Simulation summary

PET-OMat-S (machine-learned potential) predicts that Ta3V3RhNi [R3] has a ΔHf of -0.18 eV atom⁻¹. r2SCAN+rVV10 gives intermetallic MnNiSn [P6_3/mmc] an electronic density of states near the Fermi level (within about 0.2 eV) of 0.558 states/eV per atom, a spin polarization near EF of -54.32 % and a largest single-site spin moment (m_max) of 3.880 Bohr magnetons. BEEF-vdW gives intermetallic Ti2CrCo [P4/mmm] an electronic density of states near the Fermi level (within about 0.4 eV) of 1.002 states/eV per atom. DFT-PBEsol gives Li2FeCoO4 [Imm2] (remark: doubtful) a ΔE_mix vs. P63/mmc LiCoO2 and P63/mmc LiFeO2 of -29.40 meV per atom. PET-OMAD-S+D3(BJ) (machine-learned potential) gives a neutral Se-on-Hg antisite in HgZn2Se2Te [P3m1] (24-atom cell, from the pure elements) a formation enthalpy of 1.56 eV. DFT (r2SCAN) predicts that the (001) surface of Ir6CoGa5 [Immm] (12.7 Å film) has a magnetization M of 0.26 Bohr magnetons per atom. MS1 predicts that vanadium molybdenum niobium oxide (VMo2NbO8) [Cmmm] (remark: not the ground state) has an electronic density of states near the Fermi level (within about 0.4 eV) of 0.299 states/eV per atom, a spin polarization near EF of 5.38 % and a largest single-site spin moment (m_max) of 1.703 Bohr magnetons. DFT (r2SCAN) gives a (100) slab of barium indium telluride (BaIn2Te4) [I422] (4.2 Å film) an electron affinity χ of 3.60 eV. hybrid DFT (HSE06) predicts that the (010) surface of ScAgF4 [P21/c] (10.3 Å film) (remark: doubtful: it includes the strain energy of another functional's geometry) has an E_surf of 0.47 J/m^2. DFT-PBEsol gives a (11-20) slab of francium chromium selenide (FrCrSe2) (about 8 Å thick (on the ordered crystal's own axes)) a largest single-site spin moment (m_max) of 3.072 Bohr magnetons. hybrid DFT (HSE06) gives intermetallic La6Ru2Zn [C2/m] an electronic density of states near the Fermi level (within about 0.4 eV) of 0.817 states/eV per atom. WC predicts that intermetallic Y2CoAl (110) [P4/mmm] (9.6 Å film) has a magnetization M of 0.08 Bohr magnetons per atom. rev-vdW-DF2 gives the neutral bromine vacancy (V(Br)) in BrCl [Cmcm] (32-atom cell) (remark: doubtful: the moment doesn't fit the electron count, so bands are partly filled on this k-mesh) a calculated largest spacing between adjacent energy levels near the Fermi level of 1.581 eV and a calculated energy separation between the highest filled and lowest empty states of 0.000 eV. DFT (r2SCAN) predicts that boron on the germanium site (B(Ge)) (site 2 of 2) in Ge2Si3C3 [Pm] (1 in 8) has an electronic density of states near the Fermi level (within about 0.4 eV) of 0.090 states/eV per atom. HSEsol gives the (110) surface of thortveitite-type Sc2Ge2O7 [C2/m] (10.3 Å film) an electron affinity χ of 2.65 eV. DFT (r2SCAN) predicts that the neutral iridium vacancy (V(Ir)) (12-fold site) in scandium iridium phosphide (Sc2Ir5P2) [P4/mmm] (36-atom cell) has an electronic density of states near the Fermi level (within about 0.4 eV) of 0.372 states/eV per atom.